Simulation summary

At the HSEsol level, a tetragonal Sr₂As(1 0 0) slab (space group I4/mmm, No. 139) (d_slab = 4.8 Å) shows an electron affinity (EA) of 2.12 eV.